First-principles data

Within HSE06, an O vacancy with Mg in place of Hf beside it near the interface of monoclinic HfO2(001) on amorphous SiO2 (0.2 Å from interface 1, on the monoclinic HfO2 side) (remark: one site in one model; a metastable level; this method missed its lab check) is found to have a transition level above valence band of monoclinic HfO2 (-1/-2) of 3.80 eV.